First-principles data

When Nb$_2$CuCS$_2$(11$\bar{2}$0) [P3m1] (5.0 Å film) is calculated with HSE06, the theoretical band gap is 0.0 eV.
We ran HSE06 on a neutral P interstitial in Ga$_5$AlP$_4$As$_2$ [Cm] (36-atom cell) and found that its theoretical largest energy gap near the Fermi level is 1.133 eV and its theoretical highest occupied to lowest unoccupied eigenvalue gap is 0.000 eV.
When Cs3Rb3Bi2 [P3m1] is calculated with PBEsol, the lowest optical phonon frequency at Γ (imaginary shown as negative) is 22.74 1/cm.
We ran HSE06 on La on the Ti site in TiGaF$_5$ [C2/c] (1 in 4) (remark: doubtful) and found that its theoretical largest energy gap near the Fermi level is 2.342 eV.
We ran r2SCAN on Ca$_2$CdAsBi(010) [Cmc2$_1$] (8.1 Å film) and found that its CBM depth below vacuum is 2.2 eV.
When a neutral C interstitial defect in W$_2$MoCrN$_4$ [P$\bar{6}$m2] (32-atom cell) is calculated with r2SCAN, the DOS within ~0.4 eV of E$_F$ is 0.489 states/eV per atom.
We ran r2SCAN on Nb$_4$NiPt$_3$Si$_8$ [I$\bar{4}$2m] and found that its volume per atom is 15 Å3/atom.
When Mg on the Ag site in NbAgIn$_2$ [P4/mmm] (1 in 8) is calculated with N12 (remark: doubtful: it includes the strain energy of another functional's geometry), the energy of substitution is 0.1 eV.